First-principles data

| formula | symmetry | method | total magnetic moment per atom [Bohr magnetons per atom] |
|---|---|---|---|
| WNbCr₂O₈ | Cm, monoclinic | DFT-r2SCAN | 0.0 |